Formula & Symmetry & Case & Method & Remark & Result \\
\hline
Zr$_2$Ru$_3$GeSi$_3$ & Amm2 & - & HSE12 & - & calculated band gap 0.00 eV \\
CuNbO$_3$ & C2/m & under biaxial strain of -1% in the (001) plane & PBEsol & - & lowest optical phonon at the zone centre (negative if imaginary) 36.66 cm⁻¹ \\
ScInSSe & R3m & - & PBEsol & - & lattice constant a 3.753 Å; lattice constant c 22.61 Å; density 4.891 g/cm³; mean distance to the nearest neighbour 2.732 Å \\
ordered NbGa$_{0.5}$Al$_{1.5}$ & R$\bar{3}$m & - & LDA & - & density of states within about 0.2 eV of the Fermi level 0.552 states/eV per atom \\
PbGe$_2$Si$_5$ & I$\bar{4}$2m & - & r2SCAN50 & - & calculated smallest direct gap 2.755 eV \\
InAlPSb & Pmm2 & - & PBEsol & - & calculated smallest direct gap 0.249 eV \\
Hf$_3$ScTi$_4$Sb$_4$ & I4mm & - & MACE-MPA-0 (machine-learned potential) & - & elastic constant C44 44.68 GPa; Poisson's ratio (Hill average) 0.356; longitudinal speed of sound in a polycrystal 4.364 km/s; transverse speed of sound in a polycrystal 2.062 km/s; elastic Debye temperature 254.2 K \\
Zn$_2$SnTe$_2$Se$_2$ & P2 & pressurized to 4 GPa & r2SCAN & - & lattice constant a 5.728 Å; lattice constant b 5.642 Å; lattice constant c 5.754 Å; density 5.919 g/cm³; mean distance to the nearest neighbour 2.496 Å; shortest distance from Se to its first shell of neighbours 2.436 Å \\
MgCdSSe & R3m & under biaxial strain of -0.75% in the (0001) plane & r2SCAN & - & lowest optical phonon at the zone centre (negative if imaginary) 53.00 cm⁻¹; mean lattice thermal conductivity at 300 K 9.631 W/(m K); lattice thermal conductivity across the c axis at 300 K 10.62 W/(m K); lattice thermal conductivity along the c axis at 300 K 7.646 W/(m K); mean lattice thermal conductivity at 300 K with a single isotope of each element 9.967 W/(m K) \\
CrAgSe$_4$ & P2/m & - & r2SCAN & - & energy of formation -0.34 eV/atom \\
NaInSe2 & R-3m & - & PBEsol+D3(BJ) & - & energy of formation -0.82 eV/atom \\
Mg$_3$Cd$_3$S$_5$Se & P3m1 & - & PBEsol & without LO-TO splitting & top optical phonon 373 cm-1 \\
SnGe$_3$SeTe$_3$ & Pm & - & r2SCAN+rVV10+SOC & - & energy of formation -0.09 eV/atom \\
Zr3PdAu5Al3 & Imm2 & - & r2SCAN & - & energy of formation -0.64 eV/atom \\
Y$_2$IrNi$_3$ & R$\bar{3}$m & - & HISS+SOC & - & volume 15.7 Å³/atom \\
KLi$_2$F$_3$ & Immm & - & PBEsol & - & hole mass (harmonic mean over directions) 2.312 m_e; shear modulus (Hill average) 27.49 GPa; Young's modulus (Hill average) 69.94 GPa; Poisson's ratio (Hill average) 0.272; longitudinal speed of sound in a polycrystal 5.749 km/s \\